{"formula": "Ag2 Hg1 S3 Se1 Si1", "sg": "Cm", "xc": "r2SCAN", "maximum e31,f of a clamped film [C m⁻²]": 0.66, "max. energy harvesting FoM [GPa]": 3.6}